Crystal, System, Theory, Remark, ΔH_rxn(298 K) [eV]
reaction Ru(cymene)(tmm)(g) + 28 O3(g) → Ru(s) + 14 CO2(g) + 10 H2(g) + 28 O2(g), "cymene: p-cymene, tmm: trimethylenemethane", CCSD(T) with measured sublimation enthalpies, -, -100.42
the reaction MoF6(g) + 6 Zn(C2H5)2(g) → Mo(s) + 6 Zn(C2H5)F(g) + 6 C2H4(g) + 3 H2(g), -, ωB97M-V with measured sublimation enthalpies, this method missed its lab check, 1.08
reaction Rh(Me-amd)(CO)2(g) + 2 (CH3)2NNH2(g) → Rh(s) + 2 CH3NCH2(g) + 4 HCN(g) + 2 CO(g) + 11/2 H2(g), "Me-amd: N,N'-dimethylacetamidinate", CCSD(T) with measured sublimation enthalpies, -, 5.40